Calculated properties

a-In–Ga–Zn–O with cation ratio In:Ga:Zn = 3:2:1, Ga atom (neighbours O at 1.82, 1.83 and 1.88 Å; H at 1.67 Å; nearest metal Ga at 2.78 Å; 1.67 Å from the defect) at an O vacancy holding one H (charge -1; as H on metal; the missing O was bonded to 2 In and 2 Ga; nearest metals Ga at 1.7 Å, Ga at 1.9 Å, In at 2.9 Å, In at 3.4 Å and In at 3.4 Å) by r2SCAN ΔSCF (remark: not checked against measurements; a learned potential made the glass; it may ionize in a larger cell; metals trap two of the electrons, and in HSE06 such forms are almost never as stable as charge +1; includes a lasting rearrangement of the glass; without the cell's charged background, about 0.2 eV higher per unit of positive charge) => Ga 2p XPS binding energy shift vs. the mean over Ga atoms in the defect-free film 0.61 eV
gas-phase ion-pair formation e⁻ + MoCl(NCMe)2 → Mo(NCMe)2⁺ (rearranged) + Cl⁻ + e⁻, NCMe: acetonitrile by r2SCAN-D4//ωB97X-D3(BJ) (remark: not checked against measurements) => thermochemical reaction threshold ΔE(0 K) 6.65 eV
lone B ad-atom on Rh(111) by DFT-PBEsol (remark: not checked against measurements) => adatom adsorption energy, E_ads = E(slab+atom) − E(slab) − E(atom) -6.908 eV
β-Ga2O3 [C2/m], In on Ga's site next to Zr on Ga's site, charge +1, on the Ga site with 6 O at 1.94 to 2.07 Å, atom: Zr with 6 O at 2.02 to 2.19 Å, part of the defect by HSE06 ΔSCF on r2SCAN geometries (remark: such values missed their lab check, which had only other elements) => Zr 3d XPS chemical shift vs. Zr on the Ga site (q = +1) 0.01 eV
germanium, Fe in an interstitial position (Fe_i), charge +1, 3 unpaired electrons by HSE06 (partly with r2SCAN force constants) + T-matrix (remark: not checked against measurements; leaves out scattering by the defect's spin or reorientation; rough, as its electronic state depends on the k-points; rough, as an atom is too loosely held to be harmonic) => first (lowest) phonon-scattering resonance frequency, from phase shifts, whether sharp or broad 1.3 THz
a-In–Ga–Zn–O with cation ratio In:Ga:Zn = 1:3:6, O atom (bonded to 2 Ga and 1 Zn; 3.05 Å from the defect) at an O vacancy holding one H (charge -1; as H on metal; the missing O was bonded to 1 In, 1 Ga and 2 Zn; nearest metals Zn at 1.9 Å, Zn at 2.0 Å, Ga at 2.0 Å, In at 2.2 Å and Zn at 2.8 Å) by DFT-r2SCAN (remark: such values missed their lab check; a learned potential made the glass; it may ionize in a larger cell; metals trap two of the electrons, and in HSE06 such forms are almost never as stable as charge +1) => ¹⁷O NMR quadrupolar coupling parameter C_Q 5.35 MHz, EFG tensor asymmetry 0.74
TiSi [Pnma], Mo migration by the interstitial mechanism, axes b < c < a by PBEsol on r2SCAN geometries (remark: not checked against measurements) => energy barrier for migration parallel to [010] 0.76 eV, migration energy for three-dimensional diffusion 1.09 eV, highest saddle-point energy along the Mo diffusion path relative to bulk Mo 6.06 eV, E_int − E_min, with E_int for the true interstitial and E_min for the lowest-energy form, on a host site 0.16 eV, migration barrier for purely interstitial diffusion, without occupying a host lattice site 0.61 eV
4H-carborundum [P63mc], vacancy–C defect pair (v_Si–C_Si), on the hexagonal site of Si and the hexagonal site of Si, net spin 1 μB at charge +1 and 0 μB at charge 0 by DD-r2SCAN (remark: the same atoms are lower as another defect; may be a broken-symmetry spin state; the spin is unsure) => mass-weighted lattice relaxation ΔQ between the +1 and 0 charge states 1.54 amu^½ Å, max. atomic displacement, +1/0 0.25 Å
α-AlF3(01-12) at the pentacoordinated surface site, ligand transfer F* + Zn(C2H5)2 → C2H5* + ZnF(C2H5), which hands C2H5 to a top Al atom (originally bonded to 5 F), 1.92 nm² cell by ωB97M-V//r2SCAN+rVV10 (remark: r2SCAN+rVV10 missed its lab check on barriers; a lower path may exist; the product has a lower form) => effective barrier including desorption, defined as the largest rise from any state to a later state 3.02 eV
Os2Al3 [I4/mmm], freestanding (110) thin film (t = 0.44 nm), 2 atomic layers, 300 K, current along [1-10] by RPBE on rescaled r2SCAN geometries (remark: not checked against measurements) => ballistic conductance per unit width G/W 2.21 G₀/nm, specific ballistic conductance Gb/A 0.386 ×10¹⁵ S/m², per-area ballistic conductance ratio (G/A)/(G/A)_bulk 0.692, fraction of bulk conductivity at the same constant scattering time 0.272
hydroxylated (-111) face of monoclinic-phase HfO2 with singly coordinated OH at 2.3 nm⁻² and bridging OH at 2.3 nm⁻², band of the Hf-O stretch of O bonded to two Hf and Ru (mixed with the antisymmetric Hf-O stretch of O bonded to three Hf and Ru; Ru-O stretch of O bonded to two Hf and Ru; the higher in wavenumber of 2 such; one mode per cell) at the reacting site after the step O-H* + RuCp2 → O-Ru(C5H5)* + CpH, 1.3 nm² cell by DFT-PBEsol (remark: such values missed their lab check in r2SCAN+rVV10; the product may have lower forms; less sure, as it couples to atoms that were held) => wave number (harmonic) 570 1/cm
amorphous In-Zn oxide (In:Zn = 2:1), O atom (neighbours In at 2.04 Å (which has 5 O), In at 2.15 Å (4 O), In at 2.18 Å (5 O); 3.32 Å from the defect) at an O vacancy holding one H (charge -1; as H on metal; the missing O was bonded to 3 In and 1 Zn; nearest metals In at 1.9 Å, In at 2.1 Å, In at 2.6 Å, Zn at 2.7 Å and In at 2.9 Å) by LAK ΔSCF on r2SCAN geometries (remark: not checked against measurements; a learned potential made the glass; it may ionize in a larger cell; metals trap two of the electrons, and in HSE06 such forms are almost never as stable as charge +1; without the cell's charged background, about 0.2 eV higher per unit of positive charge) => O 1s XPS binding energy shift vs. the mean over O atoms in the defect-free film -0.55 eV
Pd2Al3 [P-3m1], freestanding (11-20) thin film (t = 1.48 nm), 7 atomic layers by DFT-r2SCAN (remark: this method missed its lab check on elements' work functions) => work function 4.77 eV
second intermediate in the aqueous cleavage of the Si-As bond of SiH2(OH)-AsH2 (a cluster model of arsenic-doped silicon) by water (helped by NH3), 3 further explicit waters, etchant at 1 mol/L, associative path; at this point: with the bond broken and a new group on the center by ωB97M-V/SMD//B3LYP-D4 => IAO charge on the central Si atom 1.36 e, IAO charge on the leaving As -0.67 e
cubic Y2O3 [Ia-3], vacancy of O next to a vacancy of Y, charge 0, spin 1/2, on the Y site with 6 O at a mean 2.28 Å, about C1 symmetry, nucleus: O with 3 Y at 2.18 to 2.21 Å, 3.18 Å from the atom with the most spin by DFT-HSE06 (remark: this charge is never the stable one) => smallest-magnitude principal value of the ¹⁷O hyperfine tensor -0.09 MHz, ¹⁷O HFC principal value Aii (second largest in magnitude) -0.31 MHz, principal component of A(¹⁷O) with the largest absolute value -13.1 MHz, core correction A1c to the ¹⁷O Fermi-contact hyperfine coupling 3.61 MHz
hafnon (hafnium(IV) silicate), La–F defect pair (La_Hf–F_O), charge -1, spin 1/2, about Cs symmetry, nucleus: Si with 4 O at 1.64 to 1.68 Å, 2.87 Å from the atom with the most spin by r2SCAN on HSE06 geometries (remark: this charge is never the stable one; the isotropic part lacks core polarization) => isotropic part of the ²⁹Si hyperfine tensor -35.1 MHz, b(²⁹Si) (A∥ = a + 2b) -8.88 MHz
hydrolysis of B-N in B(OH)2-NHBH2 (boron nitride cluster model) in aqueous solution, 3 further explicit waters, in pure water, associative path by PBE0-D3(BJ)/SMD//B3LYP-D4 (remark: this method missed its lab check; in ωB97M-V/SMD it lies below a neighboring minimum, so is no barrier from that side) => Gibbs free energy of TS3 (B-N bond cleavage) relative to the separated reactants at 25 °C 66.0 kJ/mol
vacuum-separated Hf0.5Zr0.5O2 (011) slab containing 8 cation planes and constructed from the non-centrosymmetric orthorhombic structure (space group Pca2_1), polar axis c, Hf and Zr in alternate planes, with 3 H2O taken up on each face and 1 × (H⁺ taken off on the positive face and H⁺ added on the negative face) per 37 Å² cell by r2SCAN+rVV10 (remark: not checked against measurements) => surface energy per unit area (mean of both faces, relative to the crystal and free H2O at 0 K) -0.11 J/m2, relative energy ΔE taking the bulk m-phase (P21/c) and isolated H2O at 0 K as zero 5.7 meV per cation
antiparallel bilayer of CdI2-type ZnBr2 on PtSe2 sliding from AbC AcB to AbC BaC stacking, sites lettered from the bottom, anions in capitals, strained to a common lattice by optB86b-vdW (remark: not checked against measurements; sensitive to the choice of valence shells) => interlayer binding energy in AbC BaC stacking 18.51 meV/Å^2, sliding barrier per cell (AbC BaC start) 14.83 meV per unit cell, areal energy barrier to sliding, leaving the AbC BaC stacking configuration 1.238 meV/Å^2, sliding barrier per cell (AbC AcB start) 12.17 meV per unit cell, peak interlayer shear stress (AbC BaC start) 271 MPa
thermal ALD cycle RuO4 → purge → AlH(CH3)2 → purge for RuAl on the Al/Ru-terminated (110) surface of RuAl, doses: 10 Pa for 2 s then 100 Pa for 10 s, with 5 s purges by a mean-field microkinetic model on optB88-vdW//rev-vdW-DF2 (worse than guessing on published processes) (remark: this model missed its lab check; saturation is unsure, as dense layers rebuild the surface; no growth of RuAl, with solid Al2O3 favoured; that may be false, as this functional puts deposition too far uphill) => net Al GPC at 400 °C 0.0098 atoms/nm², net Ru GPC at 400 °C 0.00 atoms/nm²
Ti2N [P42/mnm], P migration by the interstitial mechanism, at rest P takes a site of N and pushes that atom out, in the slowest direction, within the (001) plane by r2SCAN + harmonic transition-state theory (remark: not checked against measurements; the lowest interstitial has a host atom off its site, which may take a high barrier to reach; in the undisturbed crystal it would dissolve less, bind to vacancies more strongly and perhaps move faster; one saddle of the network is mostly a move of host atoms, with an assumed prefactor; a lower path may have been missed; reaching this path from the most stable site may cost more) => log₁₀[D(100 °C)/(m² s⁻¹)] -45.0, log₁₀[D(400 °C)/(m² s⁻¹)] -27.9, log₁₀[D(800 °C)/(m² s⁻¹)] -20.1, apparent activation energy of the diffusion coefficient at 400 °C 2.83 eV, log10 of the diffusion pre-exponential factor D0 (m²/s) at 400 °C -6.8
monolayer of MoS2, then modified (S replaced by Cl: 2.9 per nm²), recoil ejection of MoCl2 from the surface, kick along the outward normal to the group MoCl2 as a whole with ligands that it shared with its neighbours, which has 4 Mo-S and 4 Cl-Mo bonds to the surface and whose Mo lies 1.90 Å below the highest atom, 1.40 nm² cell at 0 K, one trajectory after a recoil of 13.12 eV by r2SCAN molecular dynamics => restoring force on MoCl2 at 14.8 fs 7.73 eV/Å, restoring force on MoCl2 at 30.71 fs 5.44 eV/Å, restoring force on MoCl2 at 49.44 fs 2.15 eV/Å, restoring force on MoCl2 at 72.46 fs 1.79 eV/Å, restoring force on MoCl2 at 97.45 fs 2.10 eV/Å, restoring force on MoCl2 at 125.57 fs 1.69 eV/Å
V_O in a-In-Ti-O (In:Ti = 5:1) by HISS (remark: a learned potential made the glass; not checked against measurements; single trapped electrons weren't searched, and may be lower in hybrids; leaves out sites that trap nothing; some of its traps are shallow in r2SCAN, and may ionise in a larger cell) => σ of ε(+2/0) over sites 0.36 eV, site-to-site variation (standard deviation) of the +2/0 level, after any energetically favourable hop at each charge 0.32 eV, standard deviation over sites of the +2/0 transition level, both charges at one site 0.43 eV
aqueous conversion of [Ce(C4H2O4)(H2O)8]⁺ (capped square antiprismatic, doublet, ligand bound by 1 carboxyl O) to [Ce(C4H2O4)(H2O)6]⁺ (dodecahedral, doublet, ligand bound by 2 carboxyl O), balanced by liquid water; ligand, in any protonation state: maleate by ωB97M-V/SMD//B3LYP-D4 with 12 explicit outer waters and a learned potential's vibrations (remark: not checked against measurements; unsure by about 10 kJ/mol) => standard Gibbs energy change (ΔG°, 25 °C) 2.0 kJ/mol